We ran PBEsol on SnSi9 (R3m) (remark: doubtful: it includes the strain energy of another functional's geometry) and found that its ΔE_f is 0.1 eV per atom.

We ran PET-MAD-S 1.6 (machine-learned potential) on PbSi4CGe4 (R3m) and found that its ΔE_f is 0.4 eV per atom.

When Ga2InP3 (P3m1) is calculated with PET-OMAD-S (machine-learned potential), the ΔE_f is -0.3 eV per atom.

When RuCoNi2Al4 (Pmmm) is calculated with r²SCAN (remark: doubtful: it includes the strain energy of another functional's geometry), the ΔE_f is -0.7 eV per atom.

We ran PBEsol on PtGe2Te3 (Immm) and found that its ΔE_f is -0.1 eV per atom.

When Fe2O3 (R-3c) is calculated with revTPSS (remark: doubtful: it includes the strain energy of another functional's geometry), the ΔE_f is -1.2 eV per atom. Experiment gives Fe2O3 (α, R-3c) a formation enthalpy of -824.2 kJ/mol, or -1.708 eV/atom (298 K).

We ran PET-OMat-S (machine-learned potential) on Cs6CoZnCl10 (I-42m) and found that its ΔE_f is -1.8 eV per atom.

When Bi8Se3S (P3m1) is calculated with r²SCAN (remark: doubtful: it includes the strain energy of another functional's geometry), the ΔE_f is -0.2 eV per atom.

We ran r²SCAN on Ba3Hf3Al2C2 (P-4m2) (remark: doubtful: it includes the strain energy of another functional's geometry) and found that its ΔE_f is 0.2 eV per atom.

When ordered Sc0.5In0.5N (R-3m) is calculated with LDA, the ΔE_f is -1.4 eV per atom.

When WReO6 (P4/mmm) is calculated with revPBE, the ΔE_f is -1.9 eV per atom.

When Pt3NiGe2Si2 (Pm) is calculated with PBE, the ΔE_f is -0.5 eV per atom.